HSE12s run on Pt₃PdCoNiSi₆ (Pm, no. 6) finished: N(E) within ~0.4 eV of E_F = 0.112 states/eV per atom
MS-B86bl run on Gd₂Ir₃Rh₃C₂ (R-3m, no. 166), (1,1) superlattice finished: N(E) within ~0.4 eV of E_F = 0.429 states/eV per atom, near-E_F spin polarization = 0.80 %, maximum atom-resolved spin moment = 6.849 Bohr magnetons
HSE06 run on A15 Nb₃In finished: N(E) within ~0.4 eV of E_F = 0.992 states/eV per atom
v2-sregTM run on Ta₈CuAuGa₂ (P422, no. 89), (1,1) superlattice finished: N(E) within ~0.4 eV of E_F = 0.657 states/eV per atom
r²SCAN run on Sc₂NAs (R-3m, no. 166) finished: N(E) within ~0.4 eV of E_F = 0.230 states/eV per atom
AM05 run on Lu₄Sb₂BiAs (R-3m, no. 166), (1,1) superlattice finished: N(E) within ~0.4 eV of E_F = 0.180 states/eV per atom
OFR2 run on Ba₂CuO₃ (Immm, no. 71) finished: N(E) within ~0.4 eV of E_F = 0.124 states/eV per atom
r²SCAN run on BaSrMg₂Co₂Ga₄ (P4/mmm, no. 123), (1,1) superlattice finished: N(E) within ~0.4 eV of E_F = 0.543 states/eV per atom, polycrystalline shear modulus in the Voigt-Reuss-Hill approximation = 39.84 GPa, Hill-averaged Young's modulus = 98.91 GPa, elastic constant C11 = 172.3 GPa, elastic constant C12 = 16.68 GPa, elastic constant C13 = 11.80 GPa
HISS run on BaLa₂Co (R3m, no. 160) finished: N(E) within ~0.4 eV of E_F = 0.835 states/eV per atom
MS-PBEl run on Ti2TaNbBi2 (P4mm), 1 + 1 superlattice (remark: doubtful: the average over energy may be far from the value at the Fermi level itself, and can even change the other way) finished: N(E) within ~0.4 eV of E_F = 0.683 states/eV per atom
LDA run on ordered Ta₁.₅Nb₁.₅Te (R32, no. 155), (1,1) superlattice finished: N(E) within ~0.4 eV of E_F = 0.541 states/eV per atom
WC run on WRh₂ (Cmcm, no. 63) finished: N(E) within ~0.4 eV of E_F = 0.736 states/eV per atom
r2SCAN+SOC run on AgLaPd₂Al₂ (P-3m1, no. 164) finished: N(E) within ~0.4 eV of E_F = 0.534 states/eV per atom
rMS-RPBEl run on Ta5VPdAu (Pmm2), 1 + 1 superlattice finished: N(E) within ~0.4 eV of E_F = 0.941 states/eV per atom, near-E_F spin polarization = 14.39 %, maximum atom-resolved spin moment = 1.266 Bohr magnetons
r²SCAN run on Ti2C (I41/amd) finished: N(E) within ~0.4 eV of E_F = 0.675 states/eV per atom
PBEsol run on FeReAu₂Ga₄ (Pmm2, no. 25), (1,1) superlattice finished: N(E) within ~0.4 eV of E_F = 0.580 states/eV per atom, near-E_F spin polarization = -29.55 %, maximum atom-resolved spin moment = 1.813 Bohr magnetons
r²SCAN run on CuGeAsS (R3m, no. 160) finished: N(E) within ~0.4 eV of E_F = 0.089 states/eV per atom
EV93 run on SbAs₅ (Cm, no. 8) finished: N(E) within ~0.4 eV of E_F = 0.152 states/eV per atom
LAK run on CrMoO₄ (R3m, no. 160), (1,1) superlattice finished: N(E) within ~0.4 eV of E_F = 0.132 states/eV per atom
HISS run on BaRh₃Pb₂ (P6/mmm, no. 191) finished: N(E) within ~0.4 eV of E_F = 0.292 states/eV per atom
PBEsol run on hexagonal close-packed Ta finished: N(E) within ~0.4 eV of E_F = 1.283 states/eV per atom
PBEsol run on Mn₂Ir₅Rh₅ (Pmma, no. 51), (2,2) superlattice finished: N(E) within ~0.4 eV of E_F = 1.015 states/eV per atom, near-E_F spin polarization = 21.59 %, maximum atom-resolved spin moment = 2.508 Bohr magnetons
PBEsol run on TiRh2Si (I4/mmm) finished: N(E) within ~0.4 eV of E_F = 0.547 states/eV per atom
GAM run on CrHfC₂ (I4₁/amd, no. 141) finished: N(E) within ~0.4 eV of E_F = 0.555 states/eV per atom, near-E_F spin polarization = 69.39 %, maximum atom-resolved spin moment = 2.121 Bohr magnetons
LAK run on VAgAu (C2/m, no. 12), (2,2) superlattice finished: N(E) within ~0.4 eV of E_F = 0.539 states/eV per atom
r2SCAN+rVV10 run on NbSe₂ (R-3m, no. 166) finished: N(E) within ~0.4 eV of E_F = 0.524 states/eV per atom
r²SCAN run on Sc2C (Fd-3m) finished: N(E) within ~0.4 eV of E_F = 0.641 states/eV per atom
r²SCAN run on Ir₂GaGe (P2₁/c, no. 14), (2,2) superlattice finished: N(E) within ~0.4 eV of E_F = 0.271 states/eV per atom
vdW-DF-C09 run on TaVIr₂ (P4/mmm, no. 123), (2,2) superlattice finished: N(E) within ~0.4 eV of E_F = 0.942 states/eV per atom
HLE17 run on SrMgNi₂Si₂ (P-3m1, no. 164) finished: N(E) within ~0.4 eV of E_F = 0.439 states/eV per atom
PBEsol run on MnNbCo₄ (Pmma, no. 51), (2,2) superlattice finished: N(E) within ~0.4 eV of E_F = 1.415 states/eV per atom, near-E_F spin polarization = -20.74 %, maximum atom-resolved spin moment = 3.034 Bohr magnetons
TM run on Co₄Pt₂Cu₃Ni₃ (Pmm2, no. 25), (1,1) superlattice finished: N(E) within ~0.4 eV of E_F = 1.018 states/eV per atom, near-E_F spin polarization = -63.37 %, maximum atom-resolved spin moment = 1.862 Bohr magnetons